Calculated properties

amorphous indium zinc oxide with an atomic In:Zn ratio of 1:1, In atom (bonded to 5 O; 3.93 Å from the defect) at interstitial H (charge -1; as H on metal; nearest metals Zn at 1.7 Å, In at 1.9 Å, Zn at 2.9 Å, Zn at 3.3 Å and Zn at 3.4 Å)
functional: r²SCAN
remark: such values missed their lab check, which had only other elements; a learned potential made the glass; usually not the lowest form at this charge; includes a lasting rearrangement of the glass
quadrupole coupling C_Q of ¹¹⁵In: -167 MHz
field-gradient asymmetry η: 0.65

an isolated pair of neutral Os and Tl atoms, lowest electronic state found, relative to the separate atoms
functional: scalar-relativistic MP2
remark: not checked against measurements; lacks spin-orbit coupling, which matters here
interaction energy (1.2 Å apart): 146.5 eV
interaction energy (1.3 Å apart): 95.84 eV
interaction energy (1.4 Å apart): 62.73 eV
interaction energy (1.5 Å apart): 41.13 eV
interaction energy (2 Å apart): 2.794 eV
interaction energy (2.4 Å apart): -1.314 eV

β-Si3N4(0001) with F and NH coverages of 6.0 and 6.0 nm⁻², respectively, etch step (*N)2(*NH)SiF + Cl(g) → (*N)2SiClF + *NH• (Cl• breaking the Si-N back bond (to *NH), from the Si side), 1.50 nm² cell
functional: HSE06-D3(BJ)//r2SCAN+rVV10
remark: this method missed its lab check on barriers; a higher saddle may lie on the way; a lower path may exist; any barrier to the etchant's arrival is left out; semilocal DFT tends to lower or remove radicals' barriers; the gas has taken charge in one state, which semilocal DFT tends to put too low; the saddle covers only a later part of the step; the saddle may be that of another motion
activation barrier (from the adsorbed state): 4.15 eV
overall barrier (largest rise from any state to a later one): 4.15 eV

GeO2/Ge(001), O atom (bonded to 2 Ge at 1.75 to 1.78 Å with an angle of 135°; 3.6 Å from the defect's centre; 0.8 Å into the amorphous GeO2 from the interface) at a Ge dangling bond (backed by three Ge) (charge -1; 1.3 Å into the Ge from the interface) in a stack
functional: PBEsol ΔSCF on HSE06 geometries
remark: atoms' shifts narrowly missed their lab check; one small model of the interface
core-level O 1s binding-energy shift (relative to the same atom without the defect): -0.54 eV
initial-state part of the O 1s shift (relative to the same atom without the defect): -0.48 eV
final-state (screening) part of the O 1s shift (relative to the same atom without the defect): -0.06 eV

prereactive complex of the gas-phase abstraction V(N(CH3)2)4 + CH3 → V(CH3NCH2)(N(CH3)2)3 + CH4, triplet
functional: ωB97X-D3(BJ)
C-H distance (bond that the reaction breaks): 1.10 Å
C-H Mayer bond order (bond that the reaction breaks): 0.94
C-H distance (bond that the reaction forms): 2.93 Å
C-H Mayer bond order (bond that the reaction forms): 0.00

T-phase (P4mm) PbZr0.5Ti0.5O3 (001) layer between two grounded Rh (001) contacts, 17 cation planes thick, ending in PbO, ordered alloy, fcc Rh strained to fit the film, single domain
functional: r2SCAN+rVV10
remark: not checked against measurements; the electrode is strained by up to 6.0%; an interface reacted
out-of-plane polarization in the film's middle as a share of the bulk's: 101 %

gaseous Sc(OAc)3, name: tris(acetato)scandium
functional: B2GP-PLYP-D3(BJ)//ωB97X-D3(BJ)
remark: not checked against measurements; an electronic state is unsure
vertical ionization energy: 11.18 eV

alpha-alumina, Na_Al defect, net spin 2 μB at charge 0 and 1 μB at charge -1
functional: HSE
remark: the carrier changes its orbital on the way; such barriers missed their lab check, and real ones can be far lower
Marcus capture barrier (hole capture at charge -1): 0.00 eV